When Ce₂U₂B₃C₅ (space group Pmm2, #25) is calculated with MS-B86bl (remark: doubtful: it includes the strain energy of another functional's geometry), the energy of mixing from U4B3C5 and Ce4B3C5 in the Pmm2 structure is 10.78 meV/atom.